DFT results

At the r2SCAN+rVV10 level, a (110)-oriented surface of monoclinic AgCuGa2Te2S2 [C2, No. 5] shows a surface energy of 0.40 J/m².
At the r2SCAN+rVV10 level, ordered Hg$_{0.25}$Zn$_{0.75}$Se(010) surface [#31] shows a surface energy of 0.41 J/m².